Task: estimate the r2SCAN meta-GGA result for titanium interstitial in amorphous AlN (charge +3, mean over cells' lowest sites) (remark: this method missed its lab check; a learned potential made the glass; charge or spin leaves the guest in some cells).
Answer: distance from Ti to its nearest atom 1.92 Å